Computed values

| compound | space group | case | functional | phonon frequency below which 50% of the heat is carried [cm^-1] | phonon frequency below which 90% of the heat is carried [cm^-1] |
|---|---|---|---|---|---|
| triclinic Sr3Ge2B6O16 | #2 | at a temperature of 600 K | r²SCAN | 62 | 261 |
| M'-holmium orthotantalate | - | at a temperature of 600 K | r²SCAN | 68 | 395 |